Calculations on a slab cut parallel to the (11-20) plane of Ge4C (~7 Å slab cut parallel to the {110} planes of the cubic parent structure) with DFT-LDA yield a WF of 4.5 eV.